Computed values

Crystal	Space group	Case	Method	Calculated E_LUMO − E_HOMO [eV]
beta-Y2Si2O7	C2/m	Ru substituting for Si, 16.7% Ru	TPSS	1.325